Calculated properties

Calculations on hexagonal InGaS2 (#187) (same cell size and shape as InGaSe2) with PBE+D3(BJ) yield a calculated electronic band gap of 0.56 eV. With DFT-LDA, we obtain for tetragonal Ti4NbN5 (#139) (same cell size and shape as Hf4NbN5) a calculated electronic band gap of 0.00 eV. Calculations on tetragonal Mg2CuZnO4 (#123) (same cell size and shape as Mg2CdZnO4) with DFT (PBEsol) yield a calculated electronic band gap of 0.00 eV. Experimentally, unstrained GaP0.5As0.5 (alloy, F-43m) has a band gap of 2.05 eV. Calculations on CuAu-ordered Ga2PAs (+1% biaxial (001) strain at constant perpendicular cell length) with GW (G₀W₀@PBE) yield a calculated electronic band gap of 1.11 eV. Calculations on a sheet of PtSe2 with GFN1-xTB (tight binding) yield a calculated electronic band gap of 1.01 eV. With DFT-LDA, we obtain for CaLi2 (Imma) a calculated electronic band gap of 0.00 eV. With PBE+D3(BJ), we obtain for monoclinic Hf2TiS6 (#12) (under biaxial strain of -1% in the (001) plane) a calculated electronic band gap of 0.29 eV. Calculations on hexagonal Ge3Si (#187) (ε = +2% along [0001], all other strain components zero) with DFT (PBEsol) (remark: doubtful: the gap is so narrow that the bands may be crossed or inverted) yield a calculated electronic band gap of 0.03 eV.